Calculated properties

The band of the Ga-N stretch of N bonded to three Ga and Hf (mixed with the antisymmetric Hf-N stretch of N bonded to three Ga and Hf; symmetric Ga-N stretch of N bonded to three Ga and Hf; the lower in wavenumber of 2 such; one mode per cell) at the reacting site after the step HfCl4 → HfCl3* + Cl* on bare GaN(10$\bar{1}$0) (cell area 1.0 nm²) was studied in r²SCAN+rVV10 (remark: not checked against measurements; the product may have lower forms), where its infrared intensity (per cell, field normal to the surface) equals 0.9 km/mol.
Within r²SCAN ΔSCF, an O atom (neighbours Ga at 1.84 Å (which has 5 O), In at 2.09 Å (4 O), In at 2.17 Å (5 O); 2.44 Å from the defect) at an O vacancy holding two H (charge 0; as two H on metals; the missing O was bonded to 2 In and 1 Ga; nearest metals Ga at 1.9 Å, In at 2.0 Å, In at 2.1 Å, In at 3.4 Å and In at 3.8 Å) in amorphous indium gallium oxide with an atomic In:Ga ratio of 2:1 (remark: not checked against measurements; a learned potential made the glass; the structure isn't a minimum in HSE06; includes a lasting rearrangement of the glass) is found to have a core-level O 1s binding-energy shift (relative to its element's mean in the defect-free film) of -0.19 eV.
the tin impurity in the Σ = 5 (001) twist grain boundary of bcc molybdenum (GB solute coverage = 1.01 atoms nm⁻²) was studied in RPBE (remark: the same calculation in r2SCAN missed its lab check), where its segregation energy from its most stable site in bulk Mo (negative if bound) (most stable site) equals -0.72 eV.
Within HSE, an Ag interstitial defect (Ag$_{\mathrm{i}}$) in β-Si$_{3}$N$_{4}$ [P6$_{3}$/m] (charge -2, spin 1/2, about Cs symmetry, nucleus: N with 3 Si at 1.67 to 1.74 Å, 3.98 Å from the atom with the most spin) (remark: this charge is never the stable one) is found to have a principal ¹⁴N hyperfine value (smallest in size) of 6.07 MHz, a principal ¹⁴N hyperfine value (middle in size) of 6.13 MHz, a principal ¹⁴N hyperfine value (largest in size) of 7.71 MHz and a core-polarization part of the isotropic ¹⁴N hyperfine coupling of -0.32 MHz.
Within HSE06 on r²SCAN geometries, an In atom (bonded to 5 O; 2.62 Å from the defect) at interstitial H (charge +1; as a hydroxyl; nearest metals In at 2.4 Å, Zn at 2.5 Å, Zn at 2.6 Å, In at 2.6 Å and In at 2.6 Å) in amorphous multicomponent oxide with In, Ga and Zn cations in a mole ratio of 3:1:1 (remark: such values missed their lab check, which had only other elements; a learned potential made the glass) is found to have a quadrupole coupling C_Q of ¹¹⁵In of -293 MHz.
B on Si's site next to interstitial K in alpha-quartz SiO2 [P3221] (charge +1, spin 1/2, about C1 symmetry, nucleus: Si with 4 O at 1.60 to 1.62 Å, 3.78 Å from the atom with the most spin) was studied in DD-PBE0 on HSE06 geometries, where its net spin on the atom (in its Voronoi cell) equals 0.000 electrons.
the surface step SiH$_{3}$N(CH$_{3}$)$_{2}$(ads) → N(CH$_{3}$)$_{2}$(ads) + SiH$_{3}$(ads) on Co/Si-terminated CoSi(100) with a preadsorbed Cl coverage of 8.5 nm⁻² (surface cell area 1.17 nm²) was studied in optB88-vdW//rev-vdW-DF2 (remark: the same calculation in rev-vdW-DF2 missed its lab check on clean surfaces' barriers; the surface itself rearranges; the layer rearranges into a higher form than its reference, and a lower one may exist; a lower path, on which other bonds change too, may exist; only an estimate, as no saddle converged; it binds differently on the clean surface), where its energy of the transition state less that on the clean surface, both relative to the gas equals 4.36 eV.
perovskite CaTiO$_{3}$ with 4 Ca replaced by La and 4 Ti by Sc in a supercell of 8 formula units (stress-free P1 structure, one SQS configuration, axes of the pseudocubic cell with a ≤ b ≤ c) was studied in r²SCAN+rVV10 (remark: this method missed its lab check; the perovskite cell's tilts and polarity may come from its cation order; the cell is polar, so this may be a frozen ferroelectric's response), where its soft-mode frequency along a equals 139 cm-1, its soft-mode frequency along b equals 163 cm-1, its soft-mode frequency along c equals 59 cm-1, its soft-mode share of the ionic permittivity along a equals 0.15, its soft-mode share of the ionic permittivity along b equals 0.14 and its soft-mode share of the ionic permittivity along c equals 0.81.
Within GGA-PBEsol, randomly placed Ru atoms on Al sites in Al$_{3}$Sc [Pm$\bar{3}$m] (defect-to-lattice-site ratio 2.9:100, corresponding to 4% of the aluminum positions) is found to have a typical distance from Ru to the nearest Ru of 5.16 Å, a typical distance from Ru to the nearest Sc of 2.87 Å, a typical distance from Ru to the nearest Al of 2.73 Å, a typical distance from Sc to the nearest Sc of 4.04 Å, a typical distance from Sc to the nearest Al of 2.86 Å and a typical distance from Al to the nearest Al of 2.85 Å.
an O vacancy with 2 added H near the a-HfO$_{2}$/a-SiO$_{2}$ interface (model 2) (z = 1.0 Å into amorphous HfO$_{2}$, with z = 0 at interface 1) was studied in HSE (remark: one site in one model; the passivant doesn't stay bonded at the defect), where its net spin moment (charge state +3) equals 1 μB and its largest Hirshfeld spin of one atom, on Hf (charge state +3) equals 0.65 μB.
A vanadium atom occupying a Zn lattice site in ZnO (ground-state structure at each charge state q) was studied in r²SCAN (remark: not checked against measurements), where its transition level above valence band (+2/+1) equals 0.80 eV, its pressure coefficient of the transition level's height above the valence band (+2/+1) equals -24 meV/GPa and its pressure coefficient of the transition level's depth below the conduction band (+2/+1) equals 34 meV/GPa.
Within PBEsol ΔSCF on r²SCAN+rVV10 geometries, an F atom (bonded to Ga of the surface) of reacted MoF6 (split into F4Mo (on Ga and O) and 2 × F (on Ga)) on bare β-Ga$_{2}$O$_{3}$ (010) surface (coverage 0.73 × 10¹⁴ cm⁻²) (remark: its lab check passed, but had no case like this; the surface is metastable, as it has a lower form; other products may be lower) is found to have a core-level F 1s binding energy (from the vacuum level of the adsorbate-free surface, calibrated to one measured line) of 689.53 eV.